Simulation summary

When a silver dopant on a vanadium site (Ag<sub>V</sub>) in C15 TaV<sub>2</sub> (site fraction 1/16) is calculated with r2SCAN+SOC, the average DOS within approximately ±0.4 eV of the Fermi level is 0.799 states/eV per atom.